r2SCAN meta-GGA predicts that ordered SrIn1.5Ga2.5 [P-4m2] has an average Sr Bader charge of 1.40 e, an average In Bader charge of -0.32 e and an average Ga Bader charge of -0.37 e.
r2SCAN meta-GGA gives the Ag-Al-Sn compound Ag3AlSn [P2_1/m] an average Ag Bader charge of -0.31 e, an average Al Bader charge of 0.86 e and an average Sn Bader charge of 0.07 e.
r2SCAN meta-GGA gives Ba2Pd6AlAs (barium palladium aluminum arsenide) [R-3m] an average Ba Bader charge of 1.34 e, an average Pd Bader charge of -0.70 e, an average Al Bader charge of 1.81 e and an average As Bader charge of -0.28 e.
r2SCAN+rVV10 predicts that La6As2Te3S [C2/m] has an average La Bader charge of 1.56 e, an average As Bader charge of -1.83 e, an average Te Bader charge of -1.36 e and an average S Bader charge of -1.62 e.
r2SCAN meta-GGA gives ZnNaHP2O7 [P-1] an average Na Bader charge of 0.91 e, an average Zn Bader charge of 1.47 e, an average H Bader charge of 0.66 e, an average P Bader charge of 3.88 e and an average O Bader charge of -1.54 e.
r2SCAN+rVV10 predicts that Tl2CsTeSe [P2_1/m] has an average Cs Bader charge of 0.77 e, an average Tl Bader charge of 0.42 e, an average Te Bader charge of -0.66 e and an average Se Bader charge of -0.95 e.
r2SCAN+rVV10 gives Rh2SbTe2 [P63/mmc] an average Rh Bader charge of -0.36 e, an average Sb Bader charge of 0.50 e and an average Te Bader charge of 0.10 e.
r2SCAN meta-GGA gives the Zr-Zn compound ZrZn2 [P6/mmm] an average Zr Bader charge of 1.38 e and an average Zn Bader charge of -0.69 e.